DFT results

Task: estimate the PBEsol result for the band of the bend of SiH bonded to two N and O (mixed with the torsion of OH bonded to Si; the lower in wavenumber of 2 such; one mode per cell) at the reacting site after the step Hf-O-H* + SiH(NMe2)3 → Hf-O-SiH(NMe2)2* + HNMe2 (earlier: HfCl4 binds at O-H and loses Cl as HCl, then H2O replaces the grafted group's Cl with OH, releasing HCl (three times)) on α-cristobalite SiO2(101) with 4.9 single silanols per nm² (1.6 nm² cell) (remark: not checked against measurements; the product may have lower forms).
Answer: IR band intensity per simulation cell (electric field along the surface normal) 10 km/mol